DFT results

Q: What does r2SCAN+rVV10 give for double perovskite O$_{6}$SbSr$_{2}$Y?
A: The bulk modulus K is 149 GPa.

Q: What does r2SCAN+D4 give for Al$_{2}$Te$_{3}$ in R$\bar{3}$m, no. 166?
A: The bulk modulus K is 32 GPa.

Task: estimate the r2SCAN+rVV10 result for Al2Te4O11 in P21/c.
Answer: bulk modulus K 66 GPa

Task: estimate the DFT (r2SCAN) result for GeRhTi in Pnma, no. 62.
Answer: bulk modulus K 183 GPa

Q: What does r2SCAN+rVV10 give for As$_{4}$Ga$_{2}$SnZn in I$\bar{4}$2m, no. 121?
A: The bulk modulus K is 70 GPa.

Task: estimate the r2SCAN+U result for LiCrTiO4 in Imma.
Answer: bulk modulus K 138 GPa

Q: What does r2SCAN+rVV10 give for Cd2Sn2As3P in C2?
A: The bulk modulus K is 60 GPa.

Task: estimate the r2SCAN+U result for Cs$_{2}$F$_{7}$W in Pnma, no. 62.
Answer: bulk modulus K 17 GPa

Task: estimate the DFT (r2SCAN) result for B2 BeNi.
Answer: bulk modulus K 199 GPa

Task: estimate the DFT (r2SCAN) result for Al$_{2}$AuTh in Cmcm, no. 63.
Answer: bulk modulus K 106 GPa

Q: What does DFT (r2SCAN) give for In$_{2}$P$_{4}$Sr$_{3}$ in Pnnm, no. 58?
A: The bulk modulus K is 46 GPa.

Q: What does DFT (r2SCAN) give for AlGeSe in R-3m?
A: The bulk modulus K is 27 GPa.